| Compound | Case | Theory | Remark | Result |
|---|---|---|---|---|
| Si vacancy near the SiO2/Si0.75Ge0.25(001) interface (Si0.75Ge0.25 strained to Si) | d_int = 5.0 Å in Si0.75Ge0.25 (interface #1), 1NN shell: 1 Ge, 3 Si | HSE06 hybrid DFT | one site in one model | total spin magnetic moment (q = -2) 0.00 Bohr magnetons; shortest Si···Si separation across the vacancy, charge state -2 2.47 Å |
| H/Si(111) at 1 ML on top Si sites with 5.2 H atoms per nm² swapped for Cl | one impact of a neutral 25 eV Ar atom, perpendicular incidence, path 1.16 Å from Cl lying 2.0 Å above the top and 1.16 Å from Si lying 0.1 Å below the top, slab temperature 0 K, at the time of largest force on the projectile | RPBE on r2SCAN geometries | not checked against measurements; one trajectory, not a mean | PE vs. resting slab + distant projectile 8.21 eV |